[rVV10] tin molybdenum sulfide SnMoS4 in P-6m2, hexagonal (remark: doubtful: the gap is so narrow that the bands may be crossed or inverted): calculated band-gap energy = 0.0 eV
[PET-OMat-S (machine-learned potential)] Ni5In4Sn intermetallic in Cm, monoclinic: G_VRH = 25.77 GPa, E_VRH = 70.29 GPa, Poisson's ratio (Voigt–Reuss–Hill average) = 0.363, longitudinal wave speed cL in a polycrystal = 3.757 km/s, speed of sound (shear waves, polycrystal) = 1.740 km/s, ΘD (elastic) = 226.9 K